DFT results

[DFT (r2SCAN)] Er3Cu4Si4 (Immm): bulk modulus = 119 GPa
[DFT (r2SCAN)] ZrNbMo (Imma): shear modulus = 51.9 GPa, Young's modulus = 141 GPa, Poisson ratio = 0.36, density = 8.09 g/cm³, hydrostatic bulk modulus = 169 GPa, universal anisotropy index = 0.06
[DFT (r2SCAN)] Ba3Ir2Sn4 (C2/m): mean interband ε2 from 800 to 2500 nm = 20
[DFT (r2SCAN)] HfPd5Al4 (P4/mmm): states at Fermi level with spin-orbit coupling = 0.42 per eV per atom
[DFT (r2SCAN)] La8CoAl2 (C2/m): field gradient Vzz (Co) = 9.26 ×10²¹ V/m², field gradient's asymmetry (Co) = 0.30, quadrupole coupling size (Co) = 94.1 MHz, highest NQR line (Co) = 20.0 MHz, field gradient Vzz (Al) = -1.14 ×10²¹ V/m², field gradient's asymmetry (Al) = 0.79
[DFT (r2SCAN)] SrHg2F8 (I422): electrons per atom (filled shells, Hg 5d) = 9.5, band centre from the valence band top (filled shells, Hg 5d) = -5.10 eV, electrons per atom (filled shells, F 2p) = 5.6, band centre from the valence band top (filled shells, F 2p) = -2.25 eV
[r²SCAN+rVV10] Cs4PtH6 (Im-3m): absorption of a small sphere in water (400 to 700 nm) = 7.9 μm²/μm³, absorption of a small sphere in water (700 to 1350 nm) = 19 μm²/μm³
[DFT (r2SCAN)] WMnP (P21/m): energy of formation = -0.29 eV per atom
[DFT (r2SCAN)] La2YRh (Cmcm): mean Bader basin volume (La) = 31.0 Å³, mean Bader basin volume (Y) = 25.7 Å³, mean Bader basin volume (Rh) = 32.4 Å³
[DFT (r2SCAN)] CsCuTc2O8 (P-3): calculated band gap = 1.05 eV
[r²SCAN+rVV10] TlUH2Br8 (P-1): elastic constant (C24) = -0.8 GPa, elastic constant (C25) = 1.1 GPa, elastic constant (C26) = -4.2 GPa, elastic constant (C34) = -2.6 GPa, elastic constant (C35) = -2.8 GPa, elastic constant (C36) = 0.0 GPa
[DFT (r2SCAN)] Y3PtAg2In3 (P-62m): quadrupole coupling size (In) = 98.3 MHz, highest NQR line (In) = 16.3 MHz
[r²SCAN+rVV10] Fr2AuOH (P21/m): mean Bader basin volume (Fr) = 41.3 Å³, mean Bader basin volume (Au) = 43.8 Å³, mean Bader basin volume (O) = 19.4 Å³, mean Bader basin volume (H) = 3.9 Å³
[r²SCAN+U shifted to the HSE06 gap] Co2Fe3W(PO4)6 (R3): refractive index at 589 nm (across c) = 1.96, refractive index at 589 nm (along c) = 2.10
[DFT (r2SCAN)] CaNi6In6 (Immm): energy of formation = -0.23 eV per atom
[DFT (r2SCAN)] GaHfS (P4/nmm): quadrupole coupling size (Hf) = 428 MHz, highest NQR line (Hf) = 91.8 MHz, field gradient Vzz (S) = -2.63 ×10²¹ V/m², field gradient's asymmetry (S) = 0.00, quadrupole coupling size (S) = 4.42 MHz, highest NQR line (S) = 2.21 MHz